Relaxed structures from a DFT study of a free-standing 0.44 nm diameter [10-10] nanowire of Pd2Al3 (P-3m1); 7 atoms per repeat

They can include metastable forms, forms that only their symmetry keeps from distorting, and reference structures, such as a clean host or a free molecule. Many lattices were held, and may come from another functional.

A wire (4 Al and 3 Pd atoms), relaxed in PBEsol:
7
Lattice="7.3065 0 0 0 14.4 0 0 -7.2 12.4708" pbc="T F F"
Pd 2.387 2.206 4.988
Al 2.891 4.527 5.342
Al 0.229 3.007 5.695
Pd 4.954 3.203 5.888
Pd 1.275 4.712 7.218
Al 2.886 2.831 7.255
Al 6.113 4.713 7.262

A wire (4 Al and 3 Pd atoms, spin-polarized), relaxed in r2SCAN:
7
Lattice="7.3065 0 0 0 14.4 0 0 -7.2 12.4708" pbc="T F F"
Pd 2.366 2.146 5.004
Al 2.868 4.48 5.312
Al 0.245 3.014 5.738
Pd 4.952 3.214 5.908
Pd 1.287 4.747 7.205
Al 6.115 4.761 7.227
Al 2.869 2.837 7.254
